DFT results

## Ba2SiSe4 in P21/m, No. 11
G0W0@r2SCAN (with r2SCAN's spin-orbit coupling added) results
minimum vertical band gap from one-shot GW with spin-orbit coupling: 3.96 eV
theoretical G0W0+SOC direct–fundamental gap difference: 0.00 eV

## Mg2HgF6 in P-31m, No. 162
G0W0@r2SCAN (with r2SCAN's spin-orbit coupling added) results
minimum vertical band gap from one-shot GW with spin-orbit coupling: 7.68 eV
theoretical G0W0+SOC direct–fundamental gap difference: 0.73 eV

## ordered Mg0.5Hg0.5SnP2 in I-4, No. 82
G0W0@r2SCAN (with r2SCAN's spin-orbit coupling added) results
minimum vertical band gap from one-shot GW with spin-orbit coupling: 1.30 eV
theoretical G0W0+SOC direct–fundamental gap difference: 0.00 eV

## chalcopyrite MgSiP2 in I-42d, No. 122
G0W0@r2SCAN results
minimum vertical band gap from one-shot GW with spin-orbit coupling: 2.34 eV
theoretical G0W0+SOC direct–fundamental gap difference: 0.00 eV

## SrGe2O5 in C2/c, No. 15
G0W0@r2SCAN (with r2SCAN's spin-orbit coupling added) results
minimum vertical band gap from one-shot GW with spin-orbit coupling: 5.99 eV
theoretical G0W0+SOC direct–fundamental gap difference: 0.00 eV

## NbO(AsO4) in P4/n, No. 85
G0W0@r2SCAN (with r2SCAN's spin-orbit coupling added) results
minimum vertical band gap from one-shot GW with spin-orbit coupling: 5.69 eV
theoretical G0W0+SOC direct–fundamental gap difference: 0.21 eV

## KBrO4 in I41/a
G0W0@r2SCAN (with r2SCAN's spin-orbit coupling added) results
minimum vertical band gap from one-shot GW with spin-orbit coupling: 7.77 eV
theoretical G0W0+SOC direct–fundamental gap difference: 0.08 eV

## In2SeS in P-6m2
G0W0@r2SCAN (with r2SCAN's spin-orbit coupling added) results
minimum vertical band gap from one-shot GW with spin-orbit coupling: 1.57 eV
theoretical G0W0+SOC direct–fundamental gap difference: 0.00 eV

## CsLaZnTe3 in Cmcm, No. 63
G0W0@r2SCAN (with r2SCAN's spin-orbit coupling added) results
minimum vertical band gap from one-shot GW with spin-orbit coupling: 2.55 eV
theoretical G0W0+SOC direct–fundamental gap difference: 0.00 eV

## RbLuO2 in R-3m, No. 166
G0W0@r2SCAN (with r2SCAN's spin-orbit coupling added) results
minimum vertical band gap from one-shot GW with spin-orbit coupling: 5.65 eV
theoretical G0W0+SOC direct–fundamental gap difference: 0.00 eV

## BaBi2O(BO3)2 in P63/m, No. 176
G0W0@r2SCAN (with r2SCAN's spin-orbit coupling added) results
minimum vertical band gap from one-shot GW with spin-orbit coupling: 4.57 eV
theoretical G0W0+SOC direct–fundamental gap difference: 0.00 eV

## chalcopyrite MgSnAs2 in I-42d, No. 122
G0W0@r2SCAN (with r2SCAN's spin-orbit coupling added) results
minimum vertical band gap from one-shot GW with spin-orbit coupling: 1.37 eV
theoretical G0W0+SOC direct–fundamental gap difference: 0.00 eV

## CaB2C2 in I4/mcm, No. 140
G0W0@r2SCAN results
minimum vertical band gap from one-shot GW with spin-orbit coupling: 1.62 eV
theoretical G0W0+SOC direct–fundamental gap difference: 0.63 eV

## Ga2Te3 in Imm2, No. 44
G0W0@r2SCAN (with r2SCAN's spin-orbit coupling added) results
minimum vertical band gap from one-shot GW with spin-orbit coupling: 1.31 eV
theoretical G0W0+SOC direct–fundamental gap difference: 0.07 eV

## Zn2TeS in Cm
G0W0@r2SCAN (with r2SCAN's spin-orbit coupling added) results
minimum vertical band gap from one-shot GW with spin-orbit coupling: 2.29 eV
theoretical G0W0+SOC direct–fundamental gap difference: 0.00 eV

## spinel Lu2MgSe4
G0W0@r2SCAN (with r2SCAN's spin-orbit coupling added) results
minimum vertical band gap from one-shot GW with spin-orbit coupling: 2.92 eV
theoretical G0W0+SOC direct–fundamental gap difference: 0.00 eV